Simulation summary

HSE gives Ta3CrAl2C2 [P3m1, trigonal] (remark: without LO-TO splitting) an ω_max(Γ) of 707 1/cm.